First-principles data

r²SCAN on HSE06 geometries predicts that interstitial W in monoclinic HfO2 [P21/c] (charge -3, spin 1/2, about C1 symmetry, nucleus: O with 3 Hf at 2.01 to 2.15 Å, 3.14 Å from the atom with the most spin) (remark: this charge is never the stable one; in a test radical the isotropic part was over 25% off the all-electron value) has a ¹⁷O isotropic hyperfine coupling constant of -19.8 MHz and an electron–nuclear dipolar coupling constant T for ¹⁷O (A∥ = A_iso + 2T) of -5.80 MHz.
DD-PBE0 on HSE06 geometries gives the Mg–B complex (MgSi–BSi) in α-quartz SiO2 [P3221] (charge -2, spin 1/2, about C1 symmetry, nucleus: O with 1 B at 1.46 Å and 1 Si at 1.59 Å, 2.31 Å from the atom with the most spin) a ¹⁷O isotropic hyperfine coupling constant of -6.24 MHz, an electron–nuclear dipolar coupling constant T for ¹⁷O (A∥ = A_iso + 2T) of -7.80 MHz, a quadrupolar coupling constant χ of oxygen-17 of -6.08 MHz and a local spin population from Voronoi analysis of 0.038 electrons.